Computed values

* α-cristobalite SiO2(101) with 4.9 single silanols per nm², reaction O-H* + BH3 → O-BH2* + H2 (first ligand exchange), 1.63 nm² cell: r2SCAN+rVV10 (remark: charges from the smooth valence density) effective Bader charge at the TS geometry of the B atom taking part in the reaction 1.92 e